Within DFT (r2SCAN), MgNiSc<sub>3</sub>N<sub>4</sub> (Cmcm, #63) is found to have a maximum local moment m<sub>max</sub> of 0.71 Bohr magnetons, a magnetisation μ<sub>0M</sub> of 0.11 T, a modulus of the electron spin polarization P(E<sub>F</sub>) of 96 % and a magnetic energy difference ΔE = E<sub>other</sub> − E<sub>FM</sub> (lowest-energy other order) of 4 meV per magnetic atom.

LiCuTiO<sub>3</sub> (R3c, #161) was studied in hybrid DFT (HSE06), where its theoretical E<sub>gap</sub> equals 2.86 eV.